Relaxed structures from a DFT study of Sn on In's site at the In core of the 30° Shockley partial in InP (F-43m)

They can include metastable forms and reference structures, such as a clean host or a free molecule. Learned potentials proposed many of the starting structures, and made any amorphous part.

The defect in the dipole's cell (In287P288Sn, charge +3), relaxed in r2SCAN:
576
Lattice="22.3452 -20.4671 0.9988 21.172 20.4671 -0.9253 0 0 16.707" pbc="T T T"
P 13.006 9.783 -0.402
P 27.512 9.783 -0.252
In 15.433 10.624 -0.277
In 29.908 10.644 -0.334
P 15.463 13.195 -0.258
P 17.893 6.389 -0.223
P 25.141 6.377 -0.186
In 20.309 7.228 -0.187
In 27.537 7.235 -0.247
P 20.283 9.783 -0.206
In 22.695 10.63 -0.201
P 22.699 13.185 -0.166
In 17.892 14.035 -0.177
In 25.104 14.037 -0.199
P 22.809 2.967 -0.098
In 17.965 3.837 -0.149
In 25.202 3.827 -0.123
P 17.96 16.601 -0.085
P 25.128 16.59 -0.118
In 20.391 17.467 -0.063
In 15.859 0.442 0.04
In 22.947 0.416 0.043
P 13.522 -0.48 0.143
P 18.299 -3.828 0.21
In 20.705 -2.981 0.178
In 13.549 -3.033 0.295
In 28.003 -2.999 0.252
P 30.526 -7.237 0.399
P 32.972 -3.759 0.381
In 11.177 -6.562 0.484
In 32.945 -6.361 0.491
P 11.227 -4.05 0.494
P 8.74 -7.286 0.622
In 6.347 -3.008 0.737
In 35.422 -3.027 0.811
P 6.388 -0.445 0.871
In 4.056 0.467 0.99
P 42.935 -0.439 1.096
P 35.719 -0.46 1.195
In 40.548 0.432 1.161
P 4.406 3 1.243
In 6.861 3.828 1.305
P 6.921 6.385 1.423
In 35.996 3.952 1.482
P 35.983 6.477 1.546
P 9.973 -0.638 1.632
In 33.562 0.676 1.611
In 9.36 7.193 1.621
P 11.892 2.919 1.72
P 33.578 3.156 1.709
In 31.149 7.283 1.712
P 31.139 9.822 1.734
In 11.793 10.65 1.669
In 14.301 3.822 1.849
P 14.244 6.38 1.768
P 28.762 6.403 1.837
P 16.652 9.788 1.823
In 26.306 10.633 1.843
In 28.787 3.86 1.889
P 21.522 6.378 1.909
In 16.666 7.226 1.854
In 23.927 7.229 1.9
P 23.902 9.782 1.885
In 19.073 10.629 1.88
P 19.091 13.19 1.913
P 26.305 13.185 1.875
In 21.508 14.042 1.932
P 19.182 2.976 1.96
P 26.419 2.967 1.97
In 21.589 3.825 1.978
P 21.564 16.601 2.02
In 23.979 17.467 1.996
P 24.199 -0.441 2.127
P 31.397 -0.436 2.105
In 12.243 0.408 2.146
In 19.348 0.428 2.142
In 26.592 0.419 2.101
In 21.951 -16.613 2.243
P 16.949 -0.426 2.19
P 19.533 -17.479 2.287
P 22.009 -14.057 2.331
In 24.429 -13.208 2.34
In 22.001 -6.388 2.343
P 21.937 -3.833 2.27
In 17.104 -2.978 2.303
In 24.346 -2.994 2.282
In 17.228 -13.165 2.388
P 17.209 -10.622 2.422
P 24.449 -10.648 2.373
In 19.622 -9.78 2.374
In 26.87 -9.81 2.422
P 19.589 -7.229 2.359
P 26.863 -7.245 2.393
In 14.755 -6.398 2.447
P 14.71 -3.845 2.41
P 29.252 -3.834 2.373
In 31.678 -3.004 2.43
In 29.284 -6.408 2.47
In 9.962 -3.101 2.477
P 31.725 -10.694 2.567
In 12.377 -9.808 2.563
P 12.359 -7.265 2.607
P 34.161 -7.232 2.607
In 7.533 -6.435 2.717
In 36.596 -6.424 2.824
P 7.559 -3.886 2.775
In 7.821 0.427 2.802
P 36.649 -3.848 2.909
In 39.098 -3.015 3.004
P 2.962 -0.44 3.096
P 39.298 -0.45 3.225
In 0.578 0.436 3.153
In 36.952 0.485 3.307
P 8.134 2.925 3.378
P 37.11 3.024 3.557
In 10.593 3.718 3.748
P 10.584 6.303 3.732
In 34.784 7.287 3.659
In 32.32 3.958 3.813
P 32.366 6.478 3.797
In 13 7.202 3.839
P 13.005 9.78 3.777
In 29.925 10.66 3.831
In 27.543 7.25 3.928
P 27.524 9.798 3.922
In 15.43 10.627 3.902
P 15.455 13.198 3.924
P 15.526 2.969 3.974
P 29.991 3.004 3.988
In 17.95 3.818 4.033
In 25.203 3.831 4.05
P 17.886 6.375 3.955
P 25.149 6.382 3.986
In 20.303 7.223 3.992
P 20.285 9.781 3.97
In 22.698 10.634 3.977
P 22.714 13.193 4.01
In 17.883 14.035 4.001
In 25.124 14.052 3.977
P 22.812 2.97 4.073
P 17.94 16.599 4.093
P 25.189 16.613 4.056
In 20.368 17.46 4.115
P 27.784 -0.456 4.22
P 20.589 -0.437 4.215
In 15.662 0.425 4.241
In 22.978 0.42 4.2
In 30.132 0.471 4.165
P 23.13 -17.476 4.33
In 25.556 -16.615 4.338
In 18.361 -16.597 4.386
P 25.627 -14.058 4.433
In 20.814 -13.194 4.426
P 23.213 -7.239 4.44
P 18.321 -3.838 4.383
P 25.574 -3.844 4.389
In 20.721 -2.988 4.352
In 27.989 -3.01 4.436
P 13.223 -0.436 4.371
P 18.397 -14.045 4.468
In 28.054 -13.219 4.503
P 28.087 -10.655 4.522
P 20.818 -10.639 4.461
In 16.007 -9.788 4.523
In 23.235 -9.796 4.458
P 15.977 -7.243 4.518
In 18.381 -6.389 4.45
In 25.631 -6.405 4.47
In 13.477 -2.985 4.476
P 13.603 -10.648 4.618
In 30.514 -9.82 4.636
P 30.524 -7.24 4.579
P 32.971 -3.772 4.575
In 11.115 -6.354 4.669
In 32.945 -6.371 4.674
P 11.059 -3.767 4.687
P 8.736 -7.259 4.794
In 6.434 -3 4.905
In 35.418 -3.015 4.997
P 6.73 -0.441 4.995
In 4.286 0.425 5.132
P 42.856 -0.444 5.277
In 40.477 0.437 5.345
P 35.691 -0.443 5.367
P 4.444 2.978 5.409
In 6.885 3.81 5.463
P 6.931 6.373 5.586
In 35.986 3.941 5.676
P 35.98 6.469 5.74
In 9.364 7.192 5.79
In 11.794 10.65 5.847
In 33.532 0.679 5.874
P 11.842 2.884 5.928
P 33.562 3.162 5.895
P 14.23 6.356 5.949
In 31.137 7.299 5.897
P 31.134 9.834 5.908
In 14.274 3.791 6.038
P 28.754 6.408 6.013
In 16.656 7.213 6.03
P 16.648 9.778 5.997
In 26.306 10.627 6.019
P 19.19 2.975 6.133
P 26.405 2.967 6.146
In 28.772 3.865 6.076
P 21.526 6.376 6.084
In 23.931 7.225 6.075
P 23.902 9.777 6.061
In 19.07 10.623 6.054
P 19.094 13.186 6.083
P 26.299 13.177 6.057
In 21.51 14.041 6.102
In 21.596 3.823 6.153
P 21.571 16.601 6.183
In 23.984 17.476 6.152
P 16.972 -0.436 6.287
P 24.16 -0.448 6.311
P 31.365 -0.449 6.282
In 19.365 0.426 6.276
In 26.54 0.418 6.285
In 21.935 -16.611 6.423
P 19.515 -17.478 6.466
P 22.001 -14.056 6.509
In 24.42 -13.202 6.519
P 19.584 -7.232 6.544
In 21.995 -6.393 6.525
P 14.712 -3.854 6.535
P 21.927 -3.839 6.455
In 17.104 -2.986 6.458
In 24.336 -3 6.462
In 17.223 -13.169 6.571
P 17.206 -10.624 6.609
P 24.444 -10.645 6.55
In 19.618 -9.784 6.556
In 26.867 -9.811 6.602
P 26.858 -7.247 6.571
In 14.761 -6.405 6.604
P 29.242 -3.84 6.555
In 31.667 -3.012 6.62
In 12.106 0.401 6.567
P 31.727 -10.696 6.742
In 12.376 -9.812 6.699
P 12.361 -7.271 6.696
In 29.28 -6.413 6.65
P 34.161 -7.235 6.789
In 7.528 -6.452 6.904
In 9.927 -3.101 6.917
In 36.59 -6.41 7.006
P 7.529 -3.907 6.995
P 36.635 -3.833 7.101
In 39.087 -3.01 7.186
P 2.989 -0.428 7.183
In 7.68 0.443 7.228
In 0.595 0.436 7.266
P 39.258 -0.446 7.421
In 36.894 0.473 7.539
P 8.091 2.961 7.58
P 9.932 -0.63 7.742
P 37.098 3.014 7.747
In 34.768 7.311 7.844
In 10.562 3.738 7.945
P 10.575 6.317 7.911
In 32.313 3.96 8.006
P 32.355 6.487 7.973
In 12.997 7.205 8.016
P 13.007 9.782 7.954
In 29.909 10.643 8.011
P 15.557 2.974 8.148
P 17.895 6.387 8.129
In 27.537 7.236 8.113
P 20.285 9.782 8.146
P 27.513 9.783 8.102
In 15.432 10.627 8.075
P 15.463 13.198 8.093
P 29.98 3.006 8.158
In 17.967 3.835 8.204
In 25.202 3.823 8.237
P 25.142 6.374 8.167
In 20.311 7.226 8.167
In 22.697 10.628 8.153
P 22.7 13.184 8.187
In 17.892 14.035 8.173
In 25.106 14.035 8.154
P 25.129 16.589 8.234
In 30.089 0.468 8.318
P 22.807 2.965 8.255
P 17.961 16.599 8.258
In 20.39 17.467 8.285
P 27.743 -0.458 8.381
P 20.542 -0.432 8.401
In 15.862 0.441 8.394
In 22.943 0.414 8.389
P 23.137 -17.478 8.494
In 25.565 -16.618 8.496
In 20.703 -2.984 8.53
P 13.524 -0.48 8.498
In 18.345 -16.603 8.569
P 18.395 -14.052 8.647
P 25.63 -14.062 8.599
In 20.809 -13.199 8.606
P 20.818 -10.645 8.639
In 23.233 -9.801 8.638
P 23.211 -7.245 8.617
In 18.367 -6.383 8.63
In 25.626 -6.409 8.647
P 25.565 -3.85 8.565
P 18.298 -3.829 8.563
In 13.551 -3.033 8.649
In 27.975 -3.007 8.613
In 28.061 -13.233 8.67
P 28.088 -10.666 8.696
In 15.992 -9.779 8.703
P 15.958 -7.229 8.7
P 13.577 -10.612 8.798
In 30.514 -9.826 8.812
P 30.523 -7.246 8.757
In 11.178 -6.562 8.837
P 11.228 -4.05 8.848
P 32.971 -3.773 8.755
In 32.942 -6.368 8.853
P 8.741 -7.287 8.972
In 6.348 -3.009 9.089
In 35.409 -2.962 9.189
P 6.389 -0.447 9.222
In 4.057 0.466 9.339
P 42.925 -0.438 9.436
In 40.534 0.429 9.494
P 35.596 -0.402 9.591
P 4.407 2.999 9.595
In 6.862 3.827 9.659
P 6.921 6.384 9.777
In 35.946 3.92 9.858
P 35.976 6.455 9.906
P 9.973 -0.638 9.986
In 9.36 7.193 9.975
In 11.795 10.65 10.025
P 11.893 2.918 10.074
P 33.531 3.156 10.064
P 14.245 6.379 10.122
In 31.134 7.308 10.073
P 31.133 9.843 10.09
In 14.302 3.821 10.202
P 28.759 6.398 10.195
In 16.668 7.225 10.206
P 16.653 9.786 10.173
P 23.904 9.78 10.239
In 19.074 10.628 10.232
In 26.308 10.633 10.198
P 26.305 13.185 10.229
P 19.184 2.975 10.315
P 26.419 2.968 10.33
In 21.592 3.823 10.335
In 28.797 3.849 10.27
P 21.524 6.376 10.263
In 23.931 7.226 10.256
P 19.093 13.189 10.263
In 21.509 14.042 10.283
In 23.979 17.467 10.347
P 31.251 -0.471 10.395
P 21.565 16.601 10.369
P 16.954 -0.425 10.545
P 24.167 -0.448 10.486
In 12.244 0.408 10.5
In 19.354 0.427 10.498
In 26.55 0.418 10.464
In 33.472 0.677 10.522
P 19.526 -17.484 10.635
In 21.944 -16.617 10.593
P 21.927 -3.839 10.625
In 24.334 -2.999 10.638
P 22.005 -14.062 10.684
In 17.215 -13.174 10.745
In 24.425 -13.214 10.694
P 24.443 -10.655 10.727
In 19.617 -9.786 10.729
P 26.852 -7.256 10.747
P 19.584 -7.234 10.714
In 21.995 -6.393 10.698
P 29.222 -3.854 10.728
In 17.105 -2.977 10.657
P 17.205 -10.629 10.777
In 26.864 -9.819 10.775
In 14.756 -6.396 10.801
In 29.271 -6.42 10.824
P 14.712 -3.843 10.764
In 9.963 -3.101 10.83
In 31.634 -2.994 10.769
P 31.727 -10.695 10.922
In 12.376 -9.803 10.92
P 12.359 -7.26 10.962
P 34.166 -7.234 10.963
In 7.534 -6.436 11.069
P 7.559 -3.887 11.128
In 36.598 -6.414 11.173
In 7.82 0.426 11.155
P 36.66 -3.84 11.255
In 39.113 -3.02 11.354
P 2.963 -0.44 11.444
In 0.578 0.436 11.493
P 39.347 -0.464 11.576
In 36.981 0.4 11.656
P 8.134 2.925 11.731
P 37.11 2.969 11.899
In 34.781 7.292 12.01
In 10.593 3.717 12.102
P 10.584 6.303 12.086
P 13.007 9.778 12.131
In 32.354 4.014 12.17
P 32.353 6.526 12.159
In 13 7.201 12.192
In 29.922 10.666 12.191
P 15.527 2.969 12.328
P 30.031 2.98 12.34
P 17.887 6.376 12.308
P 25.15 6.381 12.344
In 20.304 7.223 12.345
In 27.545 7.249 12.285
P 20.285 9.782 12.323
P 27.524 9.798 12.278
In 15.432 10.624 12.252
In 22.698 10.634 12.329
P 15.46 13.193 12.268
In 25.123 14.054 12.331
P 22.816 2.97 12.432
In 17.951 3.818 12.386
In 25.208 3.829 12.411
P 22.714 13.194 12.363
In 17.887 14.03 12.354
P 17.95 16.592 12.446
P 25.187 16.614 12.41
In 30.093 0.414 12.504
In 20.375 17.459 12.467
P 27.735 -0.46 12.584
P 20.589 -0.436 12.577
In 15.664 0.425 12.595
In 22.979 0.42 12.57
P 23.13 -17.476 12.678
In 18.342 -16.611 12.733
In 25.556 -16.615 12.689
P 25.563 -3.851 12.744
P 18.321 -3.837 12.739
In 20.721 -2.988 12.709
P 13.224 -0.434 12.725
P 18.394 -14.057 12.819
P 25.629 -14.058 12.786
In 20.809 -13.2 12.779
P 20.815 -10.645 12.815
In 23.231 -9.8 12.812
P 23.208 -7.243 12.794
In 18.382 -6.389 12.805
In 25.626 -6.41 12.824
In 13.477 -2.983 12.83
In 27.974 -3.008 12.79
In 28.055 -13.217 12.856
P 28.09 -10.653 12.875
In 16.009 -9.786 12.877
P 15.978 -7.24 12.872
P 30.53 -7.234 12.929
P 32.984 -3.75 12.903
P 13.606 -10.643 12.973
In 30.517 -9.815 12.989
In 11.114 -6.35 13.024
In 32.949 -6.351 13.02
P 11.058 -3.763 13.041
P 8.734 -7.253 13.151
In 6.433 -3.001 13.258
In 35.44 -3.003 13.345
P 6.727 -0.441 13.348
Sn 33.568 0.681 13.422
In 4.282 0.425 13.484
P 42.884 -0.448 13.629
In 40.512 0.438 13.692
P 35.791 -0.45 13.799
P 4.442 2.979 13.762
In 6.884 3.811 13.816
P 6.932 6.374 13.94
In 35.992 3.919 14
P 35.981 6.452 14.083
In 9.364 7.194 14.143
P 33.588 3.095 14.217
In 11.795 10.655 14.198
P 11.841 2.884 14.281
P 14.23 6.356 14.303
In 31.132 7.311 14.261
P 16.648 9.777 14.35
P 31.133 9.844 14.271
In 14.273 3.791 14.391
In 28.799 3.85 14.404
P 21.525 6.378 14.438
P 28.758 6.399 14.369
In 16.656 7.213 14.383
In 23.93 7.227 14.429
P 23.901 9.779 14.415
In 19.07 10.623 14.409
In 26.305 10.628 14.373
P 19.093 13.185 14.44
P 26.298 13.179 14.411
P 19.189 2.976 14.488
P 26.422 2.97 14.506
In 21.595 3.825 14.508
In 21.51 14.042 14.456
P 21.571 16.602 14.54
In 23.984 17.477 14.507
P 16.972 -0.435 14.642
P 31.511 -0.37 14.572
In 19.364 0.427 14.635
P 24.173 -0.444 14.683
In 26.557 0.422 14.664
P 19.521 -17.476 14.811
In 21.939 -16.608 14.772
P 21.93 -3.837 14.812
In 17.104 -2.985 14.813
In 24.339 -2.997 14.819
P 22.006 -14.053 14.861
In 17.221 -13.175 14.919
In 24.424 -13.197 14.871
P 24.45 -10.639 14.903
In 19.619 -9.785 14.909
P 19.585 -7.232 14.898
P 26.872 -7.234 14.922
In 21.997 -6.392 14.88
P 14.712 -3.853 14.89
P 29.271 -3.811 14.896
In 31.693 -2.942 14.933
In 12.104 0.401 14.92
P 17.207 -10.629 14.961
In 26.873 -9.8 14.954
In 14.761 -6.403 14.958
In 29.294 -6.389 14.996
P 31.728 -10.694 15.095
In 12.376 -9.809 15.051
P 12.361 -7.267 15.05
P 34.163 -7.228 15.136
In 7.527 -6.45 15.261
In 9.926 -3.1 15.271
In 36.6 -6.425 15.352
P 7.527 -3.905 15.35
P 36.659 -3.851 15.436
In 39.106 -3.01 15.539
P 2.992 -0.428 15.541
In 0.599 0.437 15.626
In 7.677 0.443 15.581
P 39.327 -0.451 15.777
In 36.983 0.489 15.875
P 8.089 2.961 15.933
P 9.93 -0.629 16.095
P 37.122 3.026 16.087
In 34.776 7.311 16.179
In 10.56 3.738 16.298
In 32.35 3.927 16.315
P 10.575 6.318 16.264
P 32.373 6.46 16.315
In 12.996 7.206 16.368
P 15.555 2.974 16.501
P 30.007 3.009 16.51
In 30.204 0.478 16.648
P 27.839 -0.443 16.738
P 23.137 -17.475 16.847
In 25.566 -16.616 16.849
P 20.546 -0.43 16.758
In 18.368 -16.595 16.918
P 25.588 -3.837 16.918
P 25.632 -14.059 16.952
P 18.403 -14.045 16.997
In 20.818 -13.193 16.958
In 28.062 -13.229 17.023
P 28.091 -10.66 17.049
P 20.825 -10.639 16.992
In 23.24 -9.793 16.991
P 23.222 -7.236 16.97
In 18.368 -6.382 16.983
In 25.639 -6.398 16.998
P 13.579 -10.613 17.147
In 15.994 -9.779 17.053
P 15.959 -7.229 17.052
In 30.516 -9.82 17.164
